Computed values

Calculations on a near-interface Ga vacancy with 2 added H in an amorphous HfO2/amorphous InGa3Zn2O8 stack (3.0 Å deep in a-InGa3Zn2O8, measured from interface 1) with r2SCAN meta-GGA (remark: one site in one model; the glass itself may hold the carrier; the passivant doesn't stay bonded at the defect; includes a wider rearrangement of the stack; an unsure charge correction; the same calculation in HSE06 missed its lab check) yield a transition level above valence band of amorphous InGa3Zn2O8 (+2/-1) of 0.94 eV.
With r2SCAN meta-GGA, we obtain for an O vacancy with added N near the interface of amorphous Al2O3 on amorphous InGa3Zn2O8 (0.7 Å into the amorphous Al2O3 from interface 1) (remark: one site in one model; the glass itself may hold the carrier; the same calculation in HSE06 missed its lab check) a transition level above valence band of amorphous InGa3Zn2O8 (0/-1) of 1.32 eV.